First-principles data

WMoS4 (space group Cc) by optB88-vdW => volume 18.4 Å³ per atom
GdScFe4 (space group F-43m) by DFT-PBEsol => energy of formation -0.13 eV per atom
Nb₂Ti₆Si₇Ge (space group Pmmm, #47), [100], [010] shear strain component = +2.25% by DFT (LDA) => density of states within about 0.4 eV of the Fermi level 0.618 states/eV per atom
Sn₄SiSe₁₀ (space group P3̄m1, #164) by r2SCAN+rVV10 => hole mass (harmonic mean over directions) 0.738 m_e
La₂PbHfO₆ (space group R3̄, #148), at a pressure of 3 GPa by DFT-PBEsol => computed smallest direct gap 2.449 eV
HfZrO₄ (space group P4̄m2, #115), +1.6% isotropic strain within the (001) plane by DFT (LDA) => volume 11.0 Å³ per atom
hexagonal diamond Si (space group P63/mmc), +1% uniaxial strain along [1-100] by DFT (LDA) => energy relative to the unstrained cell 1.065 meV/atom, uniaxial stress, positive in tension 1.745 GPa
CsLuF₄ (space group R3̄m, #166) by PET-MAD-S 1.6 (machine-learned potential) => bulk modulus 59 GPa